Calculated properties

crystal	space group	case	method	result
cubic Mg2Si(110) surface	-	4.5 Å slab	r2SCAN meta-GGA	mean NN distance 2.667 angstrom; geometric slab thickness excluding atomic radii 2.135 angstrom; minimum nearest-neighbour distance 2.667 angstrom
AlGaAs2	P3m1	(11-20) surface, 12.0 Å film	GGA-PBEsol	mean NN distance 2.440 angstrom; geometric slab thickness excluding atomic radii 10.47 angstrom; minimum nearest-neighbour distance 2.408 angstrom
LaTaO4(010) surface	P2/c	11.3 Å slab	r2SCAN meta-GGA	mean NN distance 1.980 angstrom; geometric slab thickness excluding atomic radii 10.30 angstrom; minimum nearest-neighbour distance 1.835 angstrom
TaS2	R-3m	two-dimensional structure, 3 monolayers	PBE+D3(BJ)	mean NN distance 2.467 angstrom; thickness excluding van der Waals radii 14.84 angstrom; average layer spacing d_avg 5.874 angstrom
CdZn2S3	I-4m2	(100) surface, 5.9 Å film	GGA-PBE	mean NN distance 2.353 angstrom; geometric slab thickness excluding atomic radii 4.313 angstrom; minimum nearest-neighbour distance 2.294 angstrom
VIrO4(100) surface	Cmmm	12.6 Å slab	DFT-LDA	mean NN distance 1.879 angstrom; geometric slab thickness excluding atomic radii 12.23 angstrom; minimum nearest-neighbour distance 1.739 angstrom
NiZnInBi(11-20) surface	P3m1	6.4 Å slab	GGA-PBEsol	mean NN distance 2.536 angstrom; geometric slab thickness excluding atomic radii 4.765 angstrom; minimum nearest-neighbour distance 2.457 angstrom
Cu3Sn(0001) surface	P63/mmc	4.3 Å slab	GGA-PBEsol	mean NN distance 2.590 angstrom; geometric slab thickness excluding atomic radii 2.459 angstrom; minimum nearest-neighbour distance 2.535 angstrom